ZrAl (Cmcm), 0.2 at.% excess Al / PBEsol + transition-state theory with r²SCAN vibrations (remark: the same calculation in r2SCAN missed its lab check on diffusion in compounds; a lower path may exist) / E_a of the net-transport (non-tracer) diffusivity of Zr along a at 300 °C 3.78 eV / lg D of Zr parallel to a at 100 °C, mass-transport diffusivity rather than tracer diffusivity, D in cm² s⁻¹ -53.6 / lg D of Zr parallel to a at 300 °C, mass-transport diffusivity rather than tracer diffusivity, D in cm² s⁻¹ -35.9 / lg D of Zr parallel to a at 400 °C, mass-transport diffusivity rather than tracer diffusivity, D in cm² s⁻¹ -30.9
Zr2Si (I4/mcm), 0.2 at.% excess Zr / RPBE + transition-state theory with r²SCAN vibrations (remark: the same calculation in r2SCAN missed its lab check on diffusion in compounds; a lower path may exist) / activation energy for net-transport (non-tracer) diffusion of Zr along the c axis at 300 °C 1.97 eV / log10 of the mass-transport (non-tracer) diffusion coefficient of Zr along the c axis in cm²/s at 100 °C -31.3 / log10 of the mass-transport (non-tracer) diffusion coefficient of Zr along the c axis in cm²/s at 300 °C -21.8 / log10 of the mass-transport (non-tracer) diffusion coefficient of Zr along the c axis in cm²/s at 400 °C -19.3
zirconium disilicide (Cmcm), at stoichiometry / PBEsol + transition-state theory with r²SCAN vibrations (remark: the same calculation in r2SCAN missed its lab check on diffusion in compounds; a lower path may exist) / E_a of the net-transport (non-tracer) diffusivity of Zr along b at 300 °C 6.71 eV / log10 of the mass-transport (non-tracer) diffusion coefficient of Zr along the b axis in cm²/s at 100 °C -89.1 / log10 of the mass-transport (non-tracer) diffusion coefficient of Zr along the b axis in cm²/s at 300 °C -57.5 / log10 of the mass-transport (non-tracer) diffusion coefficient of Zr along the b axis in cm²/s at 400 °C -48.7
zirconium monosilicide (Cmcm), at stoichiometry / PBEsol + transition-state theory with r²SCAN vibrations (remark: the same calculation in r2SCAN missed its lab check on diffusion in compounds; a lower path may exist) / E_a of the net-transport (non-tracer) diffusivity of Zr along a at 300 °C 5.81 eV / lg D of Zr parallel to a at 100 °C, mass-transport diffusivity rather than tracer diffusivity, D in cm² s⁻¹ -78.7 / lg D of Zr parallel to a at 300 °C, mass-transport diffusivity rather than tracer diffusivity, D in cm² s⁻¹ -51.3 / lg D of Zr parallel to a at 400 °C, mass-transport diffusivity rather than tracer diffusivity, D in cm² s⁻¹ -43.7
zirconium trialuminide (I4/mmm), stoichiometric composition, Strukturbericht D0_23 / r²SCAN + transition-state theory with r²SCAN vibrations (remark: this method missed its lab check on diffusion in compounds; may not be converged with the cell's size; a lower path may exist) / activation energy for net-transport (non-tracer) diffusion of Zr along the c axis at 300 °C 5.51 eV / log10 of the mass-transport (non-tracer) diffusion coefficient of Zr along the c axis in cm²/s at 100 °C -73.9 / log10 of the mass-transport (non-tracer) diffusion coefficient of Zr along the c axis in cm²/s at 300 °C -47.9 / log10 of the mass-transport (non-tracer) diffusion coefficient of Zr along the c axis in cm²/s at 400 °C -40.7 / pre-exponential factor of the net-transport (non-tracer) diffusion coefficient of Zr along the c axis 3 cm²/s / activation volume for net-transport (non-tracer) diffusion of Zr along the c axis 1.75 atomic volumes